WC run on (110)-oriented rock-salt CeO surface, film 12.2 angstroms in thickness finished: density of states within about 0.2 eV of the Fermi level = 2.213 states/eV per atom